1. monoclinic Hf2Ti3Ge4 (hafnium titanium germanide) (#14), (010)-oriented surface, 3.4-Å-thick slab: r2SCAN meta-GGA computed energy gap 0.0 eV